DFT results

BaLa2Fe (space group R3m) was studied in HISS, where its calculated E_g equals 0.00 eV.
CrMoP2 (space group P-6m2) (2:2 superlattice) was studied in HSEsol, where its calculated E_g equals 0.00 eV.
BaSe2Te (space group P-421m) was studied in HSE06, where its calculated E_g equals 1.86 eV.
CaBi2O4 (space group C2/m) was studied in HSE06, where its calculated E_g equals 2.80 eV.
NbRuO4 (space group Pmn21) (2:2 superlattice) was studied in PBEsol, where its calculated E_g equals 0.00 eV.
CsRbKCu3AsP (space group R3m) (1:1 superlattice) was studied in TPSSh, where its calculated E_g equals 1.96 eV.
Within TPSSh, SnS2 (space group Fd-3m) is found to have a calculated E_g of 1.96 eV. Experiment gives SnS2 (P-3m1) a band gap of 2.2 eV (n-type).
Zr3Ta3AlIr (space group R3) (1 + 1 superlattice) was studied in HSE06, where its calculated E_g equals 0.00 eV.
Within rSCAN, SrC2 (space group C2/m) is found to have a calculated E_g of 2.81 eV.
MnNiS2 (space group P-4m2) was studied in r2SCAN+rVV10, where its calculated E_g equals 0.00 eV.
BaAg2SbAs (space group I4mm) (1 + 1 superlattice) was studied in PBEsol, where its calculated E_g equals 0.00 eV.
Within MS0, CdSbP (space group R3m) is found to have a calculated E_g of 0.00 eV.
LaCo (space group P63/mmc) was studied in WC, where its calculated E_g equals 0.00 eV.
NbMoRu2Co2 (space group P-6m2) (1:1 superlattice) was studied in PBEsol, where its calculated E_g equals 0.00 eV.
LaPrCu2O6 (space group R32) (1:1 superlattice) was studied in PBEsol, where its calculated E_g equals 0.00 eV.
Within r2SCAN, TaCr2 (space group Fd-3m) is found to have a calculated E_g of 0.00 eV.
Cr4Fe2AlGa (space group Pmmm) (1:1 superlattice) was studied in r2SCAN, where its calculated E_g equals 0.00 eV.
Within r2SCAN+D3(BJ), a 2D sheet of Ni2AsSe2 (double layer, interlayer rotation 180°, Se–Se eclipsed across the interface) is found to have a calculated E_g of 0.00 eV.
MnSe (manganese selenide) (space group P63/mmc) was studied in HSE06 (remark: not the ground state), where its calculated E_g equals 0.00 eV. When MnSe (NaCl type, Fm-3m) is measured, the band gap is 2.5 eV.
Within HSE06, FeRuAl2 (space group P4/mmm) is found to have a calculated E_g of 0.00 eV.
CsAlAsH (space group P3m1) was studied in AM05, where its calculated E_g equals 1.80 eV.
Within HSE06+D3(BJ), a 2D sheet of InGaSSe2 is found to have a calculated E_g of 1.36 eV.
ScTiRuCo (space group P4mm) was studied in PBEsol, where its calculated E_g equals 0.00 eV.
Within PBEsol, Ti2Ta2NbWCo2 (space group P-4m2) (1:1 superlattice) is found to have a calculated E_g of 0.00 eV.